Simulation summary

[SCAN] NbWS3Se (space group P3m1): average DOS within approximately ±0.2 eV of the Fermi level = 0.448 states/eV per atom
[DFT (LDA)] FeB-type TiSi (space group Pnma), -2.4% uniaxial strain along [100]: average DOS within approximately ±0.2 eV of the Fermi level = 0.289 states/eV per atom, energy relative to the unstrained structure = 5.043 meV per atom, uniaxial tensile stress (negative in compression) = -4.582 GPa
[DFT-PBEsol] rock-salt YTe (space group Fm-3m): average DOS within approximately ±0.2 eV of the Fermi level = 0.540 states/eV per atom, average electron speed at the Fermi level = 8.349 10⁵ m/s
[r2SCAN+rVV10] NbScPTe₂ (space group No. 160): average DOS within approximately ±0.2 eV of the Fermi level = 0.638 states/eV per atom